Task: estimate the DFT (r2SCAN) result for monoclinic NaSbO2 [C2/c, no. 15].
Answer: formation energy -1.61 eV/atom

Q: What does DFT (PBEsol) give for monoclinic MnPt3Fe2 [C2/m, no. 12] (remark: not the ground state)?
A: The density of states within about 0.2 eV of the Fermi level is 0.802 states/eV per atom, the spin polarisation near the Fermi level is -3.20 %, the shear modulus (Hill average) is 98.46 GPa, the Young's modulus (Hill average) is 254.7 GPa, the largest spin moment on one atom is 3.448 μB and the Poisson's ratio (Hill average) is 0.293.

Q: What does DFT (PBEsol) give for rhombohedral KHCl2 [R-3m, no. 166]?
A: The static dielectric constant is 7.0.

Task: estimate the PBEsol+DMFT result for rhombohedral SnCoLa2 [R3m, no. 160].
Answer: theoretical band gap 0.00 eV

Q: What does PET-OMat-S (machine-learned potential) give for KSrSb [F-43m]?
A: The mean lattice thermal conductivity at 300 K is 2.555 W/(m K) and the mean lattice thermal conductivity at 300 K with a single isotope of each element is 2.566 W/(m K).

Q: What does rVV10+U give for ErPtSb [F-43m]?
A: The density of states within about 0.2 eV of the Fermi level is 0.021 states/eV per atom, the spin polarisation near the Fermi level is -24.73 % and the largest spin moment on one atom is 3.021 μB.

Task: estimate the DFT-LDA result for tetragonal Sr3STe2 [I4/mmm, no. 139] (remark: doubtful).
Answer: mean electron effective mass 0.32 m_e

Task: estimate the DFT (PBEsol) result for monoclinic CsI2 [C2/m, no. 12] (-1% isotropic strain within the (100) plane).
Answer: energy relative to the unstrained cell 0.464 meV/atom and mean in-plane stress, positive in tension -0.149 GPa

Q: What does EAM (force field) give for W2Al [P-3m1]?
A: The shear modulus (Hill average) is 73.44 GPa, the Young's modulus (Hill average) is 197.0 GPa, the elastic constant C11 is 317.0 GPa, the elastic constant C12 is 155.8 GPa, the elastic constant C13 is 141.7 GPa and the elastic constant C33 is 349.8 GPa.

Q: What does SevenNet-0 (machine-learned potential) give for orthorhombic TlK2Cl3 [Immm, no. 71] (+0.5% isotropic strain within the (100) plane) (remark: without LO-TO splitting)?
A: The highest zone-center phonon frequency is 131 cm-1.

Task: estimate the DSH result for cubic SnO [P2_13, no. 198].
Answer: theoretical smallest direct gap 3.026 eV
Measurements on SnO (P4/nmm) find a smallest direct gap of 2.27 eV.

Q: What does DFT (r2SCAN) give for monoclinic Ni2Mn [C2/m, no. 12] (remark: not the ground state)?
A: The lowest optical phonon at the zone centre (negative if imaginary) is 161.0 cm⁻¹.